crystal	space group	system	theory	result
PtAg2Sn4	C2/m	-	r2SCAN	density of states within about 0.2 eV of the Fermi level 0.294 states/eV per atom
Ca2LaPt2PdGa3	Amm2	at 6 GPa	HSE06	density of states within about 0.2 eV of the Fermi level 0.429 states/eV per atom
SnPt2SSe5	P3m1	(0001) biaxial strain, ε = +3%	LDA	density of states within about 0.2 eV of the Fermi level 0.170 states/eV per atom
Ta3Ir4Co	P4/mmm	-	SOGGA	density of states within about 0.2 eV of the Fermi level 0.917 states/eV per atom; spin polarisation near the Fermi level -10.66 %; largest spin moment on one atom 1.803 μB